Simulation summary

When a N-on-O substitution (next to 6 Mg) in tetragonal Mg₆MnFeO₈ [P4/mmm] (1 of 16 replaced) is calculated with r²SCAN+rVV10, the electronic density of states near the Fermi level (within about 0.4 eV) is 0.088 states/eV per atom, the spin polarization near the Fermi level is 99.39 %, the total spin magnetic moment of the cell is 1 Bohr magnetons and the maximum atom-resolved spin moment is 4.223 Bohr magnetons.
When the L21 ErCu₂In(110) surface (9.2 Å thick layer) is calculated with PBEsol, the ⟨dNN⟩ is 2.727 Å, the separation of the film's two opposite outermost atomic planes is 7.873 Å and the minimum interatomic distance is 2.694 Å.
When hexagonal LaNiZn [P6̄2m] is calculated with PBEsol, the formation energy from the elements is -0.4 eV atom⁻¹.
When the monoclinic Fe₅O₈(100) surface [C2/m] (4.8 Å thick layer) is calculated with PBEsol, the electronic density of states near the Fermi level (within about 0.2 eV) is 0.652 states/eV per atom, the spin polarization near the Fermi level is -44.35 % and the maximum atom-resolved spin moment is 2.599 Bohr magnetons.
We ran HSE06 on orthorhombic Ca₂CdSb₂ [Cmc2₁] and found that its calculated minimum direct energy gap is 1.206 eV.
We ran PBEsol on orthorhombic Mn₃PtNi₄ [Cmmm] and found that its electronic density of states near the Fermi level (within about 0.4 eV) is 1.061 states/eV per atom, its spin polarization near the Fermi level is 30.24 % and its maximum atom-resolved spin moment is 3.349 Bohr magnetons.
When tetragonal CdFe₂O₄ [I4₁/amd] is calculated with PBEsol+DMFT, the largest paramagnetic-state d-shell local moment at long times is 4.733 Bohr magnetons and the largest equal-time local magnetic moment of any d shell is 4.758 Bohr magnetons.
When an Au-on-Cu substitution (site 2 of 2) in tetragonal Cu₃Sn [I4/mmm] (1 of 24 replaced) is calculated with HSE06, the electronic density of states near the Fermi level (within about 0.4 eV) is 0.216 states/eV per atom.
When a film, in (100) orientation, of Ca₂AlF₈ (thickness t ≈ 13 Å (ordered-cell indices), Ba substitution at the outermost Ca sites) is calculated with PBEsol, the ⟨dNN⟩ is 1.988 Å, the height difference Δz between the highest and lowest atoms is 11.82 Å and the nearest-neighbor distance between a substituted site and the rest of the film is 2.376 Å.
When a neutral Hf vacancy (next to 6 C) in Hf3AlCN [P-3m1] (48-atom cell, from the pure elements) is calculated with r²SCAN, the formation enthalpy is 7.7 eV.
When the neutral Mo self-interstitial in hexagonal ZrMoN₂ [P6̄m2] (32-atom simulation cell) is calculated with r²SCAN+SOC, the electronic density of states near the Fermi level (within about 0.4 eV) is 0.429 states/eV per atom.
When a neutral vacancy on the Bi sublattice (5-fold site) in tetragonal Hf₂GaBi₃ [P4̄m2] (24-atom simulation cell) is calculated with r²SCAN, the average displacement of first-nearest-neighbor atoms away from the defect site is 0.103 Å and the largest host-atom relaxation distance is 0.132 Å.
When neutral O at an interstitial site in tetragonal Pt₂Al [I4/mmm] (27-atom supercell, Al-rich conditions) is calculated with SevenNet-l3i5 (machine-learned potential), the formation enthalpy is 0.3 eV.
When In substituting for Zr in ZrSnPtS6 [P3m1] (1 in 4) is calculated with LDA (remark: doubtful: it includes the strain energy of another functional's geometry), the ΔE_sub is 4.4 eV.
When the tetragonal ordered LaGa₀.₈Al₀.₂(101) surface [P4/mmm] (10.9 Å thick layer) is calculated with r²SCAN+SOC, the electron work function is 3.2 eV.
When a neutral Co vacancy in CoNi3Cu4 [Cmm2] (32-atom cell) is calculated with PBEsol, the electronic density of states near the Fermi level (within about 0.4 eV) is 1.068 states/eV per atom, the spin polarization near the Fermi level is -46.61 %, the total spin magnetic moment of the cell is 8.828 Bohr magnetons and the maximum atom-resolved spin moment is 1.676 Bohr magnetons.
We ran PBEsol on a Zn-on-Ag substitution (site 2 of 2) in tetragonal Mg₄Ag₃Ga [P4/mmm] (1 of 12 replaced) (remark: doubtful) and found that its electronic density of states near the Fermi level (within about 0.4 eV) is 0.327 states/eV per atom.
When the hexagonal Y₃NiIn₃Sn₂(101̄0) surface [P6̄2m] (13.0 Å thick layer) is calculated with vdW-DF2, the electronic density of states near the Fermi level (within about 0.2 eV) is 0.540 states/eV per atom.
When alpha-SnSe [Pnma] is calculated with vdW-DF2, the calculated bandgap is 0.7 eV. Experimentally, SnSe (Pnma) has a band gap of 0.9 eV (Pnma, indirect).
When a neutral Zn-on-Pt antisite (5-fold site) in tetragonal Ba₂Pt₃ZnSi₄ [P4̄m2] (pure-element reservoirs, 30-atom supercell) is calculated with r²SCAN+D3(BJ)-ATM, the formation enthalpy is 1.7 eV.
We ran HSE03 on a nanosheet of monoclinic AgCrP₂S₆ [P2/c] (N = 2 layers) (remark: not the ground state) and found that its electron affinity (EA) is 4.6 eV.
We ran LDA on a Sn-on-Fe substitution in L12 Fe₃Pt [Pm3̄m] (1 of 24 replaced) (remark: doubtful: the cells may differ in a second way, such as a distortion that only some of them made, so their differences needn't come from the stated change) and found that its electronic density of states near the Fermi level (within about 0.4 eV) is 1.196 states/eV per atom, its spin polarization near the Fermi level is -36.59 %, its total spin magnetic moment of the cell is 62.21 Bohr magnetons and its maximum atom-resolved spin moment is 2.709 Bohr magnetons.
We ran HSEsol on a Nb-on-Sc substitution in rhombohedral Sc₂MoAl₃ [R3̄m] (1 of 16 replaced) and found that its electronic density of states near the Fermi level (within about 0.4 eV) is 0.513 states/eV per atom.
We ran MS-PBEl on orthorhombic In₃AlSb₂As₂ [Amm2] and found that its ΔE_mix vs. Amm2 In₃AlSb₄ and Amm2 In₃AlAs₄ is 27.46 meV per atom.
When the (001) surface of β-BiFeO3 [Pnma] (5.4 Å film) is calculated with r²SCAN (remark: not the ground state), the electron affinity (EA) is 3.5 eV.
We ran PBEsol on a neutral vacancy on the Mo sublattice (site 1 of 4) in cubic TaMo₁₅ [Pm3̄m] (32-atom simulation cell) and found that its electronic density of states near the Fermi level (within about 0.4 eV) is 0.637 states/eV per atom.
We ran SCAN on tetragonal LaSn₂O₆ [I4̄2m] and found that its electronic density of states near the Fermi level (within about 0.4 eV) is 0.724 states/eV per atom.
We ran PBEsol on tetragonal SrCuO₂ and found that its compression modulus is 123 GPa.
We ran r²SCAN on Si3C4 [Imm2] and found that its lattice constant a is 2.941 Å, its lattice parameter b is 3.004 Å and its c lattice constant is 31.09 Å.
We ran BEEF-vdW on a neutral vacancy on the Pt sublattice (site 2 of 3) in tetragonal La₂ScPt₄Ga₃ [P4̄m2] (30-atom simulation cell) and found that its electronic density of states near the Fermi level (within about 0.4 eV) is 0.711 states/eV per atom.
We ran r²SCAN-L on the neutral Po self-interstitial in NiAs-type NiPo (32-atom supercell, Ni-rich conditions) (remark: doubtful: it includes the strain energy of another functional's geometry) and found that its formation enthalpy is 4.3 eV.
When Ga2TeS4 [C2/m] is calculated with r²SCAN+D3(BJ) (remark: doubtful), the harmonic mean of the directional hole effective masses is 0.641 m_0.